ordered InTe0.5S0.5, two-dimensional crystal by DFT (LDA) (remark: doubtful: it includes the strain energy of another functional's geometry) -> enthalpy of mixing from the two-dimensional end members InS and InTe of the same structure type 4.772 meV atom⁻¹